Relaxed structures from a DFT study of B on Al's site next to Sc on Al's site in AlN (P63mc)

They can include metastable forms and reference structures, such as a clean host or a free molecule. Learned potentials proposed many of the starting structures, and made any amorphous part.

A periodic cell (Al148BN150Sc, charge +1, net moment 1 μB), relaxed in DD-r2SCAN (23.6% exact exchange):
300
Lattice="15.468 0 0 -7.734 13.3956 0 0 0 14.8518" pbc="T T T"
Al 3.092 7.107 0.003
Al -4.642 9.826 0
Al -1.54 9.825 0.004
Al 1.56 9.763 0.012
Al 4.625 9.763 0.012
Al 7.725 9.825 0.004
Al 0.066 12.513 0.013
Al 6.119 12.513 0.013
B 3.092 11.929 0.155
N 3.092 12.233 1.6
N 9.158 1.852 1.849
N 12.495 1.852 1.849
N 0.025 1.782 1.885
N 3.092 1.778 1.888
N 6.159 1.782 1.885
N -1.533 4.485 1.886
N 1.548 4.457 1.888
N 4.637 4.457 1.888
N 7.717 4.485 1.886
N 10.826 4.466 1.885
N -3.094 7.147 1.889
N 0 7.135 1.887
N 3.092 7.119 1.891
N 6.185 7.135 1.887
N 9.278 7.147 1.889
N -4.642 9.822 1.89
N -1.544 9.819 1.893
N 1.534 9.763 1.89
N 4.651 9.763 1.89
N 7.729 9.819 1.893
N -6.194 12.496 1.888
N -3.09 12.496 1.888
N 0.018 12.5 1.892
N 6.167 12.5 1.892
Sc 10.826 0.818 2.338
Al 1.517 11.532 2.446
Al 4.668 11.532 2.446
Al 1.557 0.886 2.478
Al 4.628 0.886 2.478
Al 7.688 0.9 2.484
Al 13.965 0.9 2.484
Al 0.003 3.57 2.473
Al 3.092 3.563 2.475
Al 6.181 3.57 2.473
Al 9.258 3.606 2.479
Al 12.394 3.606 2.479
Al 1.543 6.237 2.478
Al 4.642 6.237 2.478
Al -1.546 6.258 2.479
Al 7.731 6.258 2.479
Al 10.826 6.258 2.473
Al -3.097 8.931 2.477
Al -0.016 8.903 2.486
Al 3.092 8.89 2.486
Al 6.201 8.903 2.486
Al 9.282 8.931 2.477
Al -4.642 11.606 2.473
Al -1.549 11.603 2.474
Al 7.733 11.603 2.474
N 1.564 11.607 4.331
N 4.621 11.607 4.331
N 1.546 0.888 4.368
N 4.638 0.888 4.368
N 7.73 0.89 4.366
N 10.826 0.874 4.411
N 13.923 0.89 4.366
N -0.002 3.567 4.365
N 3.092 3.566 4.366
N 6.187 3.567 4.365
N 9.278 3.573 4.366
N 12.374 3.573 4.366
N 1.544 6.246 4.369
N 4.64 6.246 4.369
N -1.548 6.253 4.368
N 7.732 6.253 4.368
N 10.826 6.253 4.364
N -3.094 8.932 4.367
N -0.002 8.927 4.372
N 3.092 8.92 4.368
N 6.186 8.927 4.372
N 9.279 8.932 4.367
N -4.642 11.609 4.365
N -1.542 11.608 4.363
N 7.726 11.608 4.363
Al 0.005 12.499 4.944
Al 6.18 12.499 4.944
Al 0.003 1.784 4.956
Al 3.092 1.781 4.954
Al 6.181 1.784 4.956
Al 9.274 1.787 4.958
Al 12.378 1.787 4.958
Al -1.545 4.466 4.953
Al 1.546 4.459 4.952
Al 4.638 4.459 4.952
Al 7.729 4.466 4.953
Al 10.826 4.468 4.951
Al -3.095 7.146 4.952
Al 0 7.14 4.958
Al 3.092 7.133 4.957
Al 6.185 7.14 4.958
Al 9.279 7.146 4.952
Al -4.642 9.824 4.953
Al -1.548 9.822 4.956
Al 1.548 9.815 4.95
Al 4.636 9.815 4.95
Al 7.733 9.822 4.956
Al -6.19 12.499 4.953
Al -3.093 12.499 4.953
Al 3.092 12.488 4.982
N -0.002 1.782 6.845
N 3.092 1.782 6.844
N 6.186 1.782 6.845
N 9.274 1.789 6.848
N 12.378 1.789 6.848
N -1.546 4.467 6.842
N 1.546 4.462 6.842
N 4.639 4.462 6.842
N 7.73 4.467 6.842
N 10.826 4.468 6.84
N -3.094 7.147 6.842
N 0.001 7.146 6.846
N 3.092 7.143 6.846
N 6.183 7.146 6.846
N 9.279 7.147 6.842
N -4.642 9.824 6.843
N -1.545 9.825 6.846
N 1.547 9.826 6.84
N 4.637 9.826 6.84
N 7.73 9.825 6.846
N -6.192 12.499 6.845
N -3.092 12.499 6.845
N 0.007 12.498 6.836
N 6.178 12.498 6.836
N 3.092 12.493 6.859
Al 1.546 0.889 7.429
Al 4.638 0.889 7.429
Al 7.731 0.888 7.429
Al 10.826 0.897 7.419
Al 13.921 0.888 7.429
Al -0.001 3.571 7.426
Al 3.092 3.569 7.426
Al 6.185 3.571 7.426
Al 9.278 3.578 7.424
Al 12.375 3.578 7.424
Al 1.546 6.248 7.428
Al 4.639 6.248 7.428
Al -1.548 6.254 7.426
Al 7.732 6.254 7.426
Al 10.826 6.256 7.424
Al -3.095 8.933 7.427
Al 0.001 8.931 7.43
Al 3.092 8.929 7.43
Al 6.184 8.931 7.43
Al 9.279 8.933 7.427
Al -4.642 11.609 7.43
Al -1.544 11.61 7.43
Al 1.543 11.604 7.438
Al 4.641 11.604 7.438
Al 7.728 11.61 7.43
N 1.545 0.89 9.32
N 4.639 0.89 9.32
N 7.733 0.886 9.324
N 10.826 0.903 9.314
N 13.919 0.886 9.324
N -0.001 3.57 9.316
N 3.092 3.569 9.317
N 6.186 3.57 9.316
N 9.278 3.581 9.313
N 12.375 3.581 9.313
N 1.546 6.249 9.318
N 4.639 6.249 9.318
N -1.546 6.258 9.316
N 7.731 6.258 9.316
N 10.826 6.26 9.314
N -3.093 8.936 9.318
N 0.005 8.935 9.324
N 3.092 8.932 9.326
N 6.179 8.935 9.324
N 9.277 8.936 9.318
N -4.642 11.612 9.322
N -1.539 11.614 9.326
N 1.549 11.61 9.327
N 4.636 11.61 9.327
N 7.723 11.614 9.326
Al 0 1.785 9.898
Al 3.092 1.783 9.9
Al 6.184 1.785 9.898
Al 9.275 1.797 9.886
Al 12.378 1.797 9.886
Al -1.543 4.472 9.894
Al 1.546 4.462 9.899
Al 4.638 4.462 9.899
Al 7.728 4.472 9.894
Al 10.826 4.475 9.891
Al -3.094 7.15 9.898
Al 0.002 7.146 9.899
Al 3.092 7.14 9.899
Al 6.183 7.146 9.899
Al 9.278 7.15 9.898
Al -4.642 9.825 9.902
Al -1.546 9.825 9.903
Al 1.549 9.826 9.913
Al 4.635 9.826 9.913
Al 7.731 9.825 9.903
Al -6.192 12.501 9.905
Al -3.092 12.501 9.905
Al 0.008 12.499 9.918
Al 3.092 12.514 9.889
Al 6.177 12.499 9.918
N -0.002 1.783 11.79
N 3.092 1.78 11.791
N 6.187 1.783 11.79
N 9.272 1.804 11.78
N 12.381 1.804 11.78
N -1.54 4.476 11.784
N 1.546 4.46 11.791
N 4.638 4.46 11.791
N 7.724 4.476 11.784
N 10.826 4.479 11.782
N 3.092 7.138 11.791
N -3.093 7.152 11.79
N 0.006 7.151 11.791
N 6.179 7.151 11.791
N 9.277 7.152 11.79
N -4.642 9.826 11.793
N -1.542 9.827 11.795
N 1.557 9.838 11.815
N 4.627 9.838 11.815
N 7.727 9.827 11.795
N -6.199 12.497 11.8
N -3.084 12.497 11.8
N 0.032 12.493 11.827
N 3.092 12.539 11.785
N 6.153 12.493 11.827
Al 10.826 0.926 12.32
Al 1.545 0.89 12.373
Al 4.639 0.89 12.373
Al 7.733 0.897 12.364
Al 13.919 0.897 12.364
Al -0.001 3.572 12.371
Al 3.092 3.566 12.373
Al 6.186 3.572 12.371
Al 9.275 3.596 12.354
Al 12.377 3.596 12.354
Al 1.545 6.245 12.372
Al 4.639 6.245 12.372
Al -1.545 6.261 12.369
Al 7.729 6.261 12.369
Al 10.826 6.264 12.371
Al -3.093 8.936 12.375
Al 0.002 8.934 12.37
Al 3.092 8.914 12.378
Al 6.182 8.934 12.37
Al 9.278 8.936 12.375
Al -4.642 11.609 12.377
Al -1.533 11.608 12.384
Al 1.598 11.621 12.396
Al 4.586 11.621 12.396
Al 7.717 11.608 12.384
N 10.826 1.169 14.227
N 9.27 3.616 14.244
N 12.383 3.616 14.244
N 1.545 0.884 14.262
N 4.639 0.884 14.262
N 7.73 0.884 14.253
N 13.923 0.884 14.253
N -0.005 3.566 14.265
N 3.092 3.562 14.265
N 6.19 3.566 14.265
N 1.542 6.239 14.265
N 4.643 6.239 14.265
N -1.544 6.268 14.26
N 7.728 6.268 14.26
N 10.826 6.268 14.264
N -3.089 8.942 14.267
N 0.008 8.94 14.263
N 3.092 8.891 14.271
N 6.176 8.94 14.263
N 9.273 8.942 14.267
N -4.642 11.612 14.269
N -1.491 11.614 14.279
N 1.757 11.63 14.341
N 4.428 11.63 14.34
N 7.675 11.614 14.279
Al 0.012 1.779 14.848
Al 3.092 1.775 14.849
Al 6.172 1.779 14.848
Al 9.181 1.863 14.845
Al 12.471 1.863 14.845
Al -1.532 4.491 14.849
Al 7.717 4.491 14.849
Al 10.826 4.486 14.844
Al 0.003 7.142 14.85
Al 6.181 7.142 14.85
Al -3.093 7.155 14.849
Al 9.277 7.155 14.849
Al -6.205 12.497 14.848
Al -3.078 12.497 14.848
Al 1.546 4.454 14.85
Al 4.639 4.454 14.85

A periodic cell (Al148BN150Sc), relaxed in DD-r2SCAN (23.6% exact exchange):
300
Lattice="15.468 0 0 -7.734 13.3956 0 0 0 14.8518" pbc="T T T"
Al 3.063 1.712 0.005
Al -0.011 1.784 0.004
Al 9.322 1.781 0.002
Al 12.386 1.785 0.003
Al -1.542 4.467 0
Al 4.632 4.499 0.003
Al 7.748 4.503 0
Al 10.831 4.469 0
Al -3.09 7.144 0.002
Al 3.085 7.155 0.004
Al 6.188 7.153 -0.001
Al 9.297 7.169 0.002
Al -4.604 9.848 0.01
Al 1.538 9.819 0.005
Al 4.638 9.824 0
Al 7.743 9.828 0.003
Al -1.591 9.864 0.002
Al -6.14 12.507 0.003
B -3.153 12.483 0.018
Al -0.032 12.483 0.002
N -3.109 12.5 1.687
N -0.005 1.787 1.894
N 3.085 1.78 1.889
N 9.286 1.787 1.894
N 12.376 1.786 1.894
N -1.545 4.465 1.892
N 1.55 4.462 1.889
N 4.639 4.469 1.893
N 7.736 4.471 1.893
N 10.828 4.466 1.892
N -3.092 7.141 1.892
N -0.001 7.146 1.889
N 3.091 7.147 1.894
N 6.186 7.146 1.892
N 9.284 7.149 1.893
N -4.637 9.818 1.893
N -1.554 9.824 1.886
N 1.544 9.822 1.893
N 4.638 9.823 1.891
N 7.734 9.823 1.892
N -6.189 12.505 1.888
N -0.005 12.504 1.887
N 3.088 12.502 1.889
N 6.188 12.501 1.889
N 6.186 1.784 1.977
Al 4.627 0.863 2.441
Al -4.627 11.616 2.419
Al -1.575 11.623 2.411
Al 1.539 0.891 2.478
Al 7.744 0.89 2.493
Al 10.83 0.892 2.478
Al 13.92 0.891 2.478
Al 0.001 3.572 2.476
Al 3.096 3.567 2.473
Al 6.187 3.582 2.492
Al 9.281 3.573 2.478
Al 12.376 3.572 2.476
Al -1.546 6.251 2.476
Al 1.545 6.251 2.473
Al 4.639 6.255 2.479
Al 7.736 6.257 2.477
Al 10.828 6.252 2.477
Al -3.094 8.926 2.475
Al -0.006 8.934 2.47
Al 3.091 8.932 2.478
Al 6.186 8.932 2.475
Al 9.282 8.934 2.476
Al 1.54 11.608 2.473
Al 4.638 11.61 2.472
Al 7.735 11.609 2.471
N 4.63 0.871 4.343
N -4.629 11.616 4.327
N -1.565 11.62 4.324
N 1.542 0.893 4.365
N 7.743 0.889 4.377
N 10.828 0.892 4.37
N 13.92 0.892 4.369
N 0 3.572 4.367
N 3.095 3.568 4.366
N 6.185 3.581 4.38
N 9.279 3.572 4.372
N 12.375 3.572 4.368
N -1.547 6.251 4.367
N 1.545 6.25 4.365
N 4.638 6.252 4.37
N 7.735 6.253 4.37
N 10.827 6.252 4.368
N -3.094 8.927 4.362
N -0.004 8.932 4.362
N 3.091 8.931 4.369
N 6.186 8.931 4.367
N 9.28 8.933 4.365
N 1.542 11.609 4.364
N 4.639 11.61 4.365
N 7.734 11.609 4.363
Al 3.094 1.779 4.943
Al 6.181 1.78 4.926
Al 1.548 4.464 4.95
Al -0.002 7.146 4.95
Al -4.638 9.829 4.933
Al -1.552 9.831 4.931
Al 1.543 9.823 4.949
Al 7.733 9.824 4.95
Al -6.182 12.5 4.934
Al -0.01 12.499 4.939
Al -0.001 1.785 4.952
Al 9.282 1.785 4.959
Al 12.374 1.786 4.952
Al -1.546 4.465 4.951
Al 4.638 4.466 4.958
Al 7.733 4.467 4.959
Al 10.828 4.466 4.951
Al -3.093 7.145 4.951
Al 3.091 7.145 4.951
Al 6.186 7.146 4.952
Al 9.282 7.147 4.951
Al 4.639 9.824 4.951
Al -3.098 12.499 4.952
Al 3.09 12.501 4.95
Al 6.187 12.501 4.95
N 0.001 1.784 6.844
N 3.095 1.782 6.837
N 6.182 1.783 6.83
N 12.374 1.785 6.843
N -1.546 4.465 6.843
N 1.547 4.464 6.842
N 10.828 4.466 6.842
N -3.094 7.146 6.843
N -0.001 7.145 6.842
N 3.091 7.144 6.842
N 6.186 7.145 6.843
N 9.281 7.146 6.843
N -4.64 9.826 6.828
N -1.549 9.826 6.826
N 1.543 9.823 6.841
N 4.639 9.824 6.842
N 7.734 9.824 6.842
N -6.186 12.5 6.828
N -3.096 12.501 6.84
N -0.006 12.501 6.835
N 3.091 12.501 6.842
N 6.187 12.501 6.842
N 9.277 1.784 6.852
N 4.639 4.464 6.851
N 7.732 4.465 6.851
Al 1.548 0.888 7.423
Al 4.642 0.894 7.426
Al 7.724 0.891 7.428
Al 10.827 0.89 7.426
Al 13.921 0.891 7.426
Al 0 3.571 7.427
Al 3.091 3.568 7.426
Al 6.185 3.564 7.431
Al 9.282 3.573 7.426
Al 12.374 3.572 7.426
Al -1.547 6.252 7.426
Al 1.545 6.251 7.427
Al 4.639 6.253 7.426
Al 7.733 6.254 7.427
Al 10.828 6.252 7.426
Al -3.094 8.935 7.421
Al -0.005 8.933 7.423
Al 3.091 8.931 7.425
Al 6.187 8.932 7.426
Al 9.283 8.933 7.423
Al -4.645 11.607 7.419
Al -1.548 11.605 7.42
Al 1.542 11.61 7.424
Al 4.639 11.609 7.427
Al 7.736 11.61 7.425
N 1.548 0.886 9.319
N 4.642 0.894 9.321
N 7.722 0.892 9.335
N 10.828 0.89 9.316
N 13.921 0.891 9.317
N 0 3.571 9.318
N 3.09 3.566 9.318
N 6.186 3.561 9.334
N 9.283 3.574 9.314
N 12.375 3.572 9.317
N 1.545 6.25 9.319
N -1.547 6.252 9.318
N 4.639 6.253 9.316
N 7.734 6.255 9.317
N 10.828 6.252 9.317
N -3.094 8.935 9.318
N -0.006 8.932 9.318
N 3.091 8.931 9.316
N 6.187 8.932 9.318
N 9.284 8.934 9.317
N -4.646 11.606 9.304
N -1.548 11.604 9.303
N 1.542 11.61 9.317
N 4.639 11.61 9.32
N 7.738 11.611 9.32
Al 0 1.783 9.898
Al 3.092 1.781 9.905
Al 6.177 1.779 9.941
Al 9.283 1.787 9.893
Al 12.375 1.785 9.899
Al -1.546 4.465 9.901
Al 1.546 4.463 9.905
Al 4.634 4.467 9.895
Al 7.738 4.468 9.895
Al 10.829 4.466 9.902
Al -3.094 7.147 9.9
Al -0.002 7.146 9.903
Al 3.091 7.145 9.9
Al 6.186 7.145 9.902
Al 9.283 7.148 9.901
Al -4.64 9.83 9.909
Al -1.55 9.829 9.911
Al 1.543 9.823 9.9
Al 4.639 9.823 9.902
Al 7.735 9.824 9.902
Al -6.18 12.496 9.912
Al -3.097 12.492 9.876
Al -0.01 12.491 9.905
Al 3.09 12.501 9.903
Al 6.188 12.501 9.903
N -3.1 12.48 11.742
N -0.001 1.784 11.788
N 3.092 1.773 11.8
N 9.291 1.79 11.778
N 12.378 1.786 11.789
N -1.545 4.465 11.793
N 1.551 4.461 11.799
N 4.628 4.473 11.781
N 7.744 4.473 11.782
N 10.831 4.467 11.793
N -3.092 7.147 11.791
N -0.001 7.149 11.797
N 3.089 7.147 11.79
N 6.187 7.145 11.794
N 9.286 7.153 11.793
N -4.637 9.836 11.807
N -1.553 9.838 11.81
N 1.543 9.82 11.79
N 4.639 9.823 11.793
N 7.736 9.823 11.793
N -6.169 12.493 11.812
N -0.019 12.481 11.797
N 3.087 12.5 11.797
N 6.192 12.499 11.797
N 6.166 1.772 11.882
Al 4.593 0.814 12.392
Al 1.537 0.888 12.38
Al 7.769 0.87 12.36
Al 10.833 0.893 12.376
Al 13.921 0.892 12.376
Al 0.001 3.569 12.377
Al 3.099 3.56 12.378
Al 6.185 3.612 12.363
Al 9.283 3.573 12.374
Al 12.377 3.572 12.377
Al -1.547 6.252 12.376
Al 1.546 6.251 12.378
Al 4.635 6.258 12.376
Al 7.74 6.261 12.377
Al 10.83 6.254 12.377
Al -3.095 8.93 12.381
Al -0.007 8.938 12.381
Al 3.09 8.932 12.376
Al 6.188 8.933 12.377
Al 9.287 8.939 12.38
Al -4.605 11.619 12.416
Al -1.59 11.628 12.411
Al 1.537 11.602 12.379
Al 4.64 11.609 12.378
Al 7.743 11.607 12.381
N 7.868 0.821 14.224
N 6.187 3.71 14.229
N 4.494 0.593 14.291
N 1.511 0.885 14.265
N 10.857 0.89 14.265
N 13.922 0.89 14.266
N 3.119 3.526 14.273
N 0.003 3.569 14.268
N 9.282 3.573 14.268
N 12.379 3.573 14.269
N 1.545 6.248 14.27
N -1.546 6.251 14.267
N 4.626 6.277 14.267
N 7.752 6.286 14.267
N 10.831 6.255 14.268
N -3.094 8.923 14.267
N 3.086 8.935 14.268
N 6.191 8.94 14.269
N -0.027 8.958 14.273
N 9.305 8.963 14.271
N 1.524 11.59 14.27
N 4.642 11.609 14.269
N 7.766 11.611 14.272
N -4.487 11.671 14.338
N -1.726 11.709 14.33
Sc 6.154 1.736 14.769
Al 1.556 4.451 14.85
Al 3.083 12.499 14.848
Al 6.199 12.5 14.85
Al -0.008 7.155 14.85

A periodic cell (Al148BN150Sc, charge -1, net moment 1 μB), relaxed in DD-r2SCAN (23.6% exact exchange):
300
Lattice="15.468 0 0 -7.734 13.3956 0 0 0 14.8518" pbc="T T T"
Al -0.003 1.786 0.003
Al 12.384 1.785 0.003
Al -1.545 4.466 0.002
Al 1.54 4.466 0.009
Al 7.772 4.528 0.012
Al 10.834 4.466 0
Al -3.089 7.14 0.005
Al -0.011 7.159 0.001
Al 3.081 7.16 0.005
Al 9.302 7.175 0.005
Al -4.608 9.833 0.016
Al 1.533 9.824 0.005
Al 4.637 9.827 0
Al 7.744 9.83 0.003
Al -1.59 9.859 0.003
B -3.17 12.447 0.035
Al -6.132 12.508 0.001
N -3.114 12.471 1.709
N -0.006 1.787 1.895
N 3.083 1.781 1.877
N 9.282 1.789 1.888
N 12.375 1.786 1.895
N -1.548 4.465 1.894
N 1.539 4.469 1.9
N 4.635 4.479 1.892
N 7.747 4.481 1.906
N 10.831 4.466 1.894
N -3.092 7.138 1.896
N -0.004 7.147 1.893
N 6.187 7.149 1.894
N 3.087 7.152 1.897
N 9.287 7.151 1.898
N -4.64 9.807 1.901
N -1.554 9.815 1.891
N 1.541 9.824 1.895
N 4.636 9.825 1.893
N 7.734 9.823 1.895
N -6.189 12.502 1.889
N -0.011 12.505 1.884
N 3.086 12.502 1.888
N 6.186 12.502 1.89
N 6.169 1.794 1.958
Al 4.63 0.861 2.411
Al -4.63 11.607 2.424
Al -1.577 11.617 2.41
Al 1.546 0.893 2.466
Al 7.72 0.902 2.462
Al 10.822 0.894 2.472
Al 13.92 0.892 2.476
Al -0.001 3.571 2.478
Al 3.096 3.566 2.457
Al 6.184 3.578 2.469
Al 9.281 3.573 2.477
Al 12.375 3.572 2.477
Al -1.546 6.25 2.479
Al 1.543 6.253 2.477
Al 4.637 6.257 2.475
Al 7.736 6.26 2.481
Al 10.828 6.25 2.479
Al -3.094 8.923 2.479
Al -0.007 8.933 2.473
Al 3.088 8.935 2.478
Al 6.185 8.933 2.475
Al 9.28 8.932 2.481
Al 1.533 11.614 2.467
Al 4.635 11.612 2.471
Al 7.736 11.611 2.47
N 4.626 0.867 4.33
N -4.634 11.61 4.333
N -1.564 11.615 4.325
N 1.541 0.892 4.359
N 7.74 0.89 4.361
N 10.827 0.893 4.366
N 13.919 0.891 4.368
N -0.002 3.571 4.37
N 3.094 3.569 4.358
N 6.185 3.584 4.369
N 9.281 3.572 4.371
N 12.375 3.572 4.369
N -1.547 6.25 4.371
N 1.544 6.253 4.369
N 4.637 6.257 4.369
N 7.734 6.258 4.373
N 10.827 6.251 4.371
N -3.095 8.925 4.367
N -0.004 8.931 4.365
N 3.091 8.933 4.37
N 6.185 8.933 4.368
N 9.278 8.932 4.371
N 1.541 11.609 4.361
N 4.638 11.611 4.364
N 7.732 11.609 4.363
Al 0 1.784 4.949
Al 3.096 1.778 4.93
Al 6.177 1.781 4.905
Al 9.276 1.783 4.948
Al 12.373 1.785 4.949
Al 1.549 4.462 4.945
Al 4.638 4.465 4.946
Al 7.73 4.466 4.949
Al -4.64 9.828 4.938
Al -1.552 9.831 4.933
Al 1.542 9.826 4.948
Al -6.182 12.501 4.932
Al -3.099 12.5 4.942
Al -0.013 12.502 4.929
Al 3.088 12.502 4.946
Al 6.187 12.501 4.949
Al -1.546 4.464 4.954
Al 10.826 4.464 4.952
Al -3.094 7.144 4.955
Al -0.002 7.146 4.953
Al 3.091 7.146 4.951
Al 6.185 7.146 4.952
Al 9.281 7.147 4.955
Al 4.638 9.825 4.951
Al 7.732 9.825 4.952
N 0.001 1.784 6.841
N 3.094 1.782 6.827
N 6.183 1.783 6.814
N 9.279 1.784 6.841
N 12.375 1.785 6.841
N -1.546 4.465 6.845
N 1.547 4.464 6.838
N 4.638 4.464 6.841
N 7.732 4.465 6.843
N 10.829 4.466 6.842
N -3.093 7.145 6.846
N -0.001 7.145 6.845
N 3.091 7.145 6.843
N 6.186 7.146 6.843
N 9.281 7.146 6.846
N -4.64 9.826 6.832
N -1.549 9.825 6.829
N 1.544 9.823 6.84
N 4.639 9.824 6.843
N 7.733 9.824 6.844
N -6.186 12.499 6.827
N -3.096 12.501 6.832
N -0.006 12.499 6.826
N 3.092 12.5 6.838
N 6.187 12.5 6.842
Al 1.551 0.888 7.42
Al 4.644 0.895 7.418
Al 7.724 0.891 7.415
Al 10.826 0.891 7.422
Al 13.922 0.892 7.425
Al 0.003 3.571 7.428
Al 3.093 3.566 7.421
Al 6.185 3.562 7.422
Al 9.279 3.572 7.422
Al 12.374 3.571 7.427
Al 1.546 6.248 7.429
Al 4.639 6.25 7.425
Al -1.547 6.251 7.43
Al 7.733 6.251 7.427
Al 10.827 6.251 7.429
Al -3.094 8.935 7.425
Al -0.006 8.933 7.426
Al 3.091 8.93 7.426
Al 6.186 8.931 7.429
Al 9.284 8.934 7.427
Al -4.641 11.61 7.421
Al -1.55 11.609 7.418
Al 1.541 11.611 7.42
Al 4.639 11.61 7.427
Al 7.738 11.611 7.427
N 1.547 0.884 9.311
N 4.646 0.898 9.308
N 7.733 0.886 9.313
N 10.832 0.889 9.31
N 13.922 0.89 9.315
N 0.004 3.571 9.319
N 3.092 3.564 9.309
N 6.186 3.56 9.32
N 9.282 3.574 9.309
N 12.376 3.572 9.318
N 1.546 6.247 9.321
N -1.547 6.251 9.32
N 4.64 6.252 9.313
N 7.734 6.253 9.316
N 10.829 6.252 9.318
N -3.094 8.935 9.32
N -0.007 8.932 9.319
N 3.092 8.93 9.316
N 6.188 8.931 9.32
N 9.285 8.934 9.32
N -4.641 11.61 9.306
N -1.551 11.607 9.302
N 1.545 11.608 9.312
N 4.64 11.609 9.319
N 7.739 11.611 9.321
Al 0.004 1.782 9.9
Al 3.096 1.778 9.907
Al 6.188 1.775 9.936
Al 9.284 1.786 9.888
Al 12.376 1.784 9.9
Al -1.544 4.464 9.904
Al 1.555 4.458 9.915
Al 4.636 4.461 9.898
Al 7.731 4.462 9.904
Al 10.827 4.465 9.903
Al -3.093 7.147 9.903
Al 0 7.145 9.906
Al 3.093 7.142 9.903
Al 6.187 7.142 9.905
Al 9.281 7.146 9.904
Al -4.638 9.834 9.914
Al -1.551 9.834 9.914
Al 1.544 9.823 9.902
Al 4.639 9.822 9.904
Al 7.736 9.824 9.905
Al -6.177 12.498 9.915
Al -3.094 12.508 9.895
Al -0.01 12.492 9.901
Al 3.089 12.501 9.903
Al 6.19 12.501 9.905
N -0.004 1.783 11.788
N 3.071 1.769 11.787
N 6.215 1.759 11.842
N 9.306 1.792 11.769
N 12.381 1.785 11.789
N -1.542 4.465 11.794
N 1.562 4.455 11.806
N 4.626 4.481 11.775
N 7.733 4.468 11.783
N 10.83 4.468 11.793
N -3.092 7.147 11.793
N 0 7.148 11.797
N 3.089 7.149 11.791
N 6.188 7.147 11.795
N 9.286 7.153 11.793
N -4.635 9.841 11.808
N -1.555 9.841 11.81
N 1.544 9.819 11.79
N 4.639 9.823 11.795
N 7.736 9.823 11.795
N -6.171 12.489 11.813
N -3.098 12.514 11.757
N -0.014 12.472 11.789
N 3.088 12.499 11.796
N 6.192 12.499 11.798
Al 1.538 0.886 12.381
Al 7.782 0.865 12.351
Al 10.835 0.894 12.378
Al 13.923 0.892 12.379
Al 3.129 3.538 12.411
Al 0.009 3.569 12.38
Al 6.154 3.586 12.401
Al 9.274 3.573 12.374
Al 12.376 3.572 12.377
Al 1.549 6.245 12.381
Al -1.546 6.251 12.378
Al 4.636 6.255 12.379
Al 7.737 6.251 12.382
Al 10.829 6.253 12.378
Al -3.095 8.933 12.385
Al -0.009 8.94 12.382
Al 3.089 8.931 12.379
Al 6.189 8.932 12.381
Al 9.289 8.94 12.382
Al -4.594 11.633 12.426
Al -1.597 11.641 12.417
Al 1.535 11.602 12.382
Al 4.639 11.609 12.38
Al 7.745 11.607 12.385
Al 4.603 0.883 12.461
N 7.868 0.82 14.203
N 6.228 3.807 14.246
N 4.462 0.481 14.333
N 1.515 0.889 14.264
N 10.856 0.893 14.266
N 13.923 0.892 14.269
N -0.005 3.572 14.271
N 3.083 3.566 14.302
N 9.292 3.579 14.268
N 12.38 3.572 14.269
N -1.546 6.25 14.269
N 1.536 6.261 14.274
N 4.62 6.295 14.268
N 7.766 6.31 14.271
N 10.834 6.255 14.271
N -3.094 8.914 14.271
N 3.083 8.942 14.27
N 6.19 8.945 14.271
N -0.026 8.955 14.273
N 9.302 8.961 14.272
N -4.506 11.63 14.347
N 1.52 11.592 14.271
N 4.64 11.612 14.27
N 7.765 11.613 14.274
N -1.72 11.681 14.334
Sc 6.084 1.778 14.674
Al 3.103 1.715 14.826
Al 9.302 1.78 14.844
Al 4.636 4.503 14.845
Al 6.19 7.153 14.849
Al -0.048 12.498 14.846
Al 3.077 12.502 14.845
Al 6.2 12.502 14.85
